PBEsol run on MnCo2 in No. 227 finished: lowest optical phonon at the zone centre (negative if imaginary) = 146.6 cm⁻¹